Calculated properties

1. ZrPd2Si2 (space group I4/mmm), neutral Si vacancy, 25-atom cell: SCAN DOS near EF (about ±0.4 eV) 0.511 states/eV per atom
2. Rb4SeTe (space group R-3m), (11-20) surface, 5.8 Å film: hybrid DFT (HSE06) specific surface energy 0.18 J/m²
3. GaNbO4 (space group C2/m), Al substituting for Ga, 1 in 6: DFT (r2SCAN) a-axis length 12.42 Å, unit cell dimension b 3.792 Å, c-axis lattice parameter 6.600 Å, average distance from the dopant site to its 6 nearest neighbors 1.921 Å, relative change in volume per atom -0.933 %
4. Y3Cu2Ga9 (space group C2/m): r²SCAN+D3(BJ)-ATM DOS near EF (about ±0.4 eV) 0.314 states/eV per atom